Calculated properties

At the PBEsol level, LaSc5N6 (P-3m1) (remark: without LO-TO splitting) shows a top zone-centre optical mode of 612 cm^-1.

At the r2SCAN level, Zr5Co (P4/mmm) (+1.5% shear strain between [100] and [001]) (remark: without LO-TO splitting) shows a top zone-centre optical mode of 206 cm^-1.

At the SevenNet-0 (machine-learned potential) level, MoNbW2C2 (Pm) (remark: without LO-TO splitting) shows a top zone-centre optical mode of 609 cm^-1.

At the BEEF-vdW level, Pt2S3Te (P3m1) (remark: doubtful: it relaxed to a cell whose proportions differ from the given one's by over 8%; without LO-TO splitting) shows a top zone-centre optical mode of 310 cm^-1.

According to HSE06, TaPd2 (Immm) (+1.2% biaxial strain in the (001) plane) (remark: without LO-TO splitting) has a top zone-centre optical mode of 210 cm^-1.

At the HSE06+D3 level, Al2Se2ClBr (Cm) (remark: without LO-TO splitting) shows a top zone-centre optical mode of 556 cm^-1.

According to HSE06, MoAlB4 (P6/mmm) (-0.8% uniaxial strain along [1-100]) (remark: without LO-TO splitting) has a top zone-centre optical mode of 910 cm^-1.

At the HSE06 level, BiAlF6 (R-3) (at 16 GPa) (remark: without LO-TO splitting) shows a top zone-centre optical mode of 650 cm^-1.

According to LDA, FeAl (Pm-3m) (remark: without LO-TO splitting) has a top zone-centre optical mode of 369 cm^-1.

According to HISS, L12 MnNi3 (+1% uniaxial strain along [001]) (remark: doubtful: the run may have ended in a false, metastable or unconverged electronic or spin state; without LO-TO splitting) has a top zone-centre optical mode of 303 cm^-1.

At the PBEsol level, Ge2O (P-3m1) (remark: doubtful: it relaxed to a cell whose proportions differ from the given one's by over 8%; without LO-TO splitting) shows a top zone-centre optical mode of 229 cm^-1.

At the PBEsol level, In2GaP2As (I-4m2) (remark: without LO-TO splitting) shows a top zone-centre optical mode of 327 cm^-1.